Formula; Symmetry; Case; measured; Theory; Remark; Result
Al3 Ga2 In1 N6; #156; (10-10)-plane biaxial strain: -2.4%; -; r²SCAN; -; calculated Eg (direct) 1.837 eV
Ga3 Sr1; #221; -; -; PBE+D3(BJ); -; "isotropic aggregate VP 3.807 km s⁻¹; transverse wave speed cT in a polycrystalline solid 2.330 km s⁻¹; elastic-constant Debye temperature TD 272.2 K"
Ge6 Se7 Sn2 Te1; #6; (001) in-plane biaxial strain of +3%, no out-of-plane cell relaxation; -; MACE-MPA-0 (machine-learned potential); -; "strain energy 9.040 meV atom⁻¹; average in-plane normal stress (+ tensile, − compressive) 1.373 GPa"
Li2SiO3; Cmc21; -1.2% biaxial strain in the (001) plane; -; r²SCAN; -; "first-shell O bond distance (max.) 1.686 Å; strain along the (001) plane normal 1.048 %"
C1 Ge4 Sn1; #4; -; -; MACE-MPA-0 (machine-learned potential); -; "isotropic shear modulus μ (Hill approximation) 24.67 GPa; Young's modulus (Voigt–Reuss–Hill average) 66.11 GPa; ν_VRH 0.340; isotropic aggregate VP 4.208 km s⁻¹; transverse wave speed cT in a polycrystalline solid 2.073 km s⁻¹; elastic-constant Debye temperature TD 254.0 K"
Sr3CrN3; P63/m; at 5 GPa; -; vdW-DF-cx; -; average volume per atom 17.8 Å³/atom
Mo1 N1 W1; #109; uniaxial [110] strain of +2%, laterally clamped; -; PBE; -; "electronic density of states near the Fermi level (within about 0.2 eV) 0.625 states/eV per atom; strain energy 7.856 meV atom⁻¹; uniaxial stress (+ tensile, − compressive) 10.11 GPa"
Mg1 O4 Zn3; #156; +1% strain applied along the [0001] axis; -; PET-MAD-S 1.6 (machine-learned potential); -; "strain energy 0.527 meV atom⁻¹; uniaxial stress (+ tensile, − compressive) 1.423 GPa"
Ge1 Se2 Sn1; -; 2D sheet, +1% in-plane biaxial strain; -; PET-OMAD-S (machine-learned potential); -; lowest zone-center optical phonon frequency (negative if imaginary) 59.50 1/cm
O8 Ti3 Zr1; #8; (010)-plane biaxial strain: +1.5%; -; PBEsol; -; calculated Eg (direct) 2.667 eV
indium phosphide; #186; in the InAs lattice; "unstrained InP (F-43m): Poisson's ratio 0.36, longitudinal speed of sound 5.13 km/s, Debye temperature 321 K; unstrained InP (zincblende, F-43m): transverse speed of sound 3.103 km/s (300 K, one of two shear modes)"; PBEsol; -; "stiffness matrix element C44 25.50 GPa; ν_VRH 0.190; isotropic aggregate VP 4.252 km s⁻¹; transverse wave speed cT in a polycrystalline solid 2.631 km s⁻¹; elastic-constant Debye temperature TD 283.7 K"
B3InN2As2; P3m1; -; -; GFN1-xTB (tight binding); -; calculated bandgap energy 0.00 eV
Cr1 Mo1 N2; #58; -; -; r²SCAN; doubtful: the cells may differ in a second way, such as a distortion that only some of them made, so their differences needn't come from the stated change; electronic density of states near the Fermi level (within about 0.4 eV) 0.577 states/eV per atom
Mg2 Se2 Te3 Zn3; #160; -; -; PBE; -; average volume per atom 28.6 Å³/atom
BiAsSeTe2; -; sheet; -; r²SCAN; -; conduction band minimum below the vacuum level 4.45 eV
hexagonal Gd2O3; P-3m1; +2.4% uniaxial strain along [0001], other dimensions held; -; LDA; -; net magnetic moment μ 2.80 μ_B/atom
NiCu2Al; R-3m; -; -; PBEsol; -; "electronic density of states near the Fermi level (within about 0.2 eV) 0.604 states/eV per atom; Fermi velocity averaged over the Fermi surface 4.374 10⁵ m/s"
Al2 Ca1 O6 Zr1; #155; external pressure of 3 GPa; -; MACE-MPA-0+D3(BJ) (machine-learned potential); -; average volume per atom 9.7 Å³/atom
SrAl2HfO6; R32; -; -; PBEsol; doubtful; harmonic average of the effective mass of holes over crystal directions 1.905 mₑ
C1 Fe4; #221; -; -; PET-OMat-S (machine-learned potential); -; lowest zone-center optical phonon frequency (negative if imaginary) 139.1 1/cm
C2 Cd1 Sn1 Ti4; #187; -; -; TPSS; -; electronic density of states near the Fermi level (within about 0.2 eV) 0.386 states/eV per atom
LiF; F-43m; -; -; LDA; -; energy relative to the rock-salt phase 59.50 meV atom⁻¹
S3 Sb4 Se3; #11; (001)-plane biaxial strain: -0.5%; -; r2SCAN+D3(BJ); -; "first-shell Sb bond distance (max.) 3.466 Å; strain along the (001) plane normal 0.489 %"
Ge3 Ni2 Pd2 Si1; #6; +1.5% strain applied along the [100] axis; -; r²SCAN; -; average volume per atom 14.5 Å³/atom